rev-vdW-DF2 on r²SCAN+rVV10 geometries predicts that one Kr atom in non-crystalline La2Si2O7 (remark: not checked against measurements; a learned potential made the glass; in some cells counted from a lower form of the glass) has a solution energy at the lowest site (from the free gas, negative if bound, median over 5 cells) of 0.48 eV.
rev-vdW-DF2 gives the surface reaction NHNH_ads → NHN_ads + H_ads on single-crystal Rh(100) (remark: not checked against measurements) a reaction energy (each species adsorbed separately) of 0.11 eV.
ωB97M-V//ωB97X-D3(BJ) gives the gas-phase silylation MoCp2Cl2 + SiH4 → Mo(SiH3)CpCl2 + CpH (remark: not checked against measurements; part of the path wasn't followed, so the barrier may be higher) an activation enthalpy at 298 K (from separated reactants, singlet path) of 199.2 kJ/mol.
r²SCAN with a full core hole predicts that an O atom (neighbours Ga at 1.90 Å (which has 4 O), Zn at 1.96 Å (4 O), Zn at 2.02 Å (4 O), In at 2.42 Å (5 O)) in amorphous In-Ga-Zn oxide (In:Ga:Zn = 2:1:2) (defect-free, quenched sample 7, 1 eV broadening, energy scale calibrated to ZnO's measured peak) (remark: such values missed their lab check; a learned potential made the glass) has an onset of the O K-edge absorption (where the cross-section reaches 0.25 Mb) of 532.13 eV, a centroid of the O K-edge absorption (over 528 to 548 eV) of 538.56 eV, a peak energy of the O K-edge absorption (1st of 3 peaks) of 534.3 eV, a peak energy of the O K-edge absorption (2nd of 3 peaks) of 537.8 eV and a peak energy of the O K-edge absorption (3rd of 3 peaks) of 545.0 eV.
rev-vdW-DF2 predicts that the reaction TiCp2(NH)* → TiCp(NH)* + (Cp)* on N/Ti-terminated TiN(100) (remark: this method puts whole depositions too far uphill) has a reaction energy (each species adsorbed separately) of 0.21 eV.
DFT (r2SCAN) gives a Pd_Ga center in GaAs (lowest-energy configuration for each charge state) (remark: the spin is unsure) a relaxation volume (charge -1, Fermi level at the valence band top) of 0.3 Å³, a relaxation volume (charge -1, Fermi level at the conduction band bottom) of -17.4 Å³, a slope of the formation energy with tensile biaxial strain in the (001) plane (charge -1, Fermi level at the valence band top, minimum over orientations) of -38 meV/%, a slope of the formation energy with tensile biaxial strain in the (001) plane (charge -1, Fermi level at the valence band top, maximum over orientations) of 17 meV/%, a slope of the formation energy with tensile strain under uniaxial stress along [110] (charge -1, Fermi level at the valence band top, minimum over orientations) of -58 meV/% and a slope of the formation energy with tensile strain under uniaxial stress along [110] (charge -1, Fermi level at the valence band top, maximum over orientations) of 21 meV/%.
DFT (PBEsol) predicts that GB diffusion of Cl in the Σ5 (210)[001] symmetric tilt GB of fcc Cu (remark: the same calculation in r2SCAN missed its lab check; may depend on the cell's width) has a migration barrier of the Cl interstitial or interstitialcy (along [1-20]) of 0.90 eV.
HSE06 ΔSCF on r²SCAN geometries predicts that the Sc_Ga-Li_i complex in GaN (charge +1, atom: Li with 3 N at 1.90 to 1.94 Å and 6 Ga at 2.29 to 2.42 Å, part of the defect) (remark: such values missed their lab check, which had only other elements) has a core-level Li 1s binding-energy shift (relative to Li on Ga's site at charge -2) of 3.72 eV.